Computed values

formula & symmetry & functional & maximum TSM electromechanical coupling k² [%] & maximum effective transverse piezoelectric stress constant of a clamped thin film [C m⁻²] & energy harvesting figure of merit in the optimum orientation [GPa] \\
\hline
CaZn$_2$TeO$_6$ & R3, #146 & r²SCAN & 10.1 & 1.15 & 12.1 \\
BaSi7P10 & P1 & r²SCAN & 1.2 & 0.28 & 0.7 \\
Ga3O3(PO4) & R3m & r²SCAN & 10.5 & 0.92 & 9.7 \\
orthorhombic zinc silicon nitride & Pna2$_1$, #33 & r²SCAN & 1.9 & 0.61 & 4.2 \\
cation-ordered orthorhombic zinc titanium nitride & - & r²SCAN & 2.5 & 0.78 & 4.1 \\
Ni$_2$InSbO$_6$ & R3, #146 & r2SCAN+U and HSE06 & 1.8 & 0.52 & 3.0 \\
TaMnFeGe & F$\bar{4}$3m, #216 & r²SCAN & 0.0 & 0.20 & 0.07 \\
Mg$_2$FeSbO$_6$ & R3, #146 & r2SCAN+U and HSE06 & 2.3 & 0.49 & 2.2 \\
TlNb$_2$PS$_{10}$ & Pc, #7 & r2SCAN+rVV10 and r2SCAN & 1.8 & 0.23 & 0.53 \\
BaPt$_2$S$_3$ & P4$_1$2$_1$2, #92 & r²SCAN & 0.0 & 0.00 & 0 \\
Mn2TiO4 & P4322 & r2SCAN+U and HSE06 & 0.0 & 0.02 & 0 \\
BaGa$_4$O$_7$ & Pmn2$_1$, #31 & r²SCAN & 8.9 & 0.59 & 3.0 \\
Al(OH)$_3$ (aluminum hydroxide) & P2$_1$2$_1$2$_1$, #19 & r²SCAN & 0.1 & 0.14 & 0.35 \\
Cd$_3$BeS$_4$ & I$\bar{4}$2m, #121 & r²SCAN & 2.5 & 0.27 & 0.9 \\
ZnInAlSe4 & I-4 & r2SCAN+rVV10 and r2SCAN & 1.3 & 0.19 & 0.45 \\
InCr(BF$_4$)F$_2$ & P1, #1 & r2SCAN+U and HSE06 & 14.9 & 0.47 & 3.2 \\